formula	symmetry	method	remark	result
Ag2CsO8P2Sc	P-3m1	SevenNet-l3i5 (machine-learned potential)	without LO-TO splitting	ω_max(Γ) 1083 cm⁻¹
Ni2RuV	P4/mmm	MACE-MPA-0 (machine-learned potential)	-	G_H 119.4 GPa; Young's modulus E in the Hill approximation 305.8 GPa; C11 337.8 GPa; C12 195.2 GPa; C13 164.2 GPa; C33 369.4 GPa